First-principles data

According to PBE+D3(BJ), a sheet of TaSTe (R3m) (3 layers) has a mean nearest-neighbour (NN) spacing of 2.576 Å, a separation of the outermost nuclei along the surface normal of 16.05 Å and an average interlayer spacing of 6.333 Å.
At the rSCAN level, the Al3 As4 B1(11-20) surface (R3m) (film 9.6 angstroms in thickness) (remark: doubtful: it includes the strain energy of another functional's geometry) shows a surface energy of 0.65 J/m2.
At the PBE+D3(BJ) level, Pt1 S2 Se2 Sn1 (Pm) shows an a of 5.339 Å, a cell length b of 3.725 Å, a length of lattice vector c of 6.408 Å, a crystal density of 6.983 g/cc, a mean nearest-neighbour (NN) spacing of 2.483 Å and a conventional-cell β of 90.85 deg.
According to r²SCAN, the (100) surface of MgFeF4 (Cmmm) (10.0 Å film) has a surface energy of 0.74 J/m2.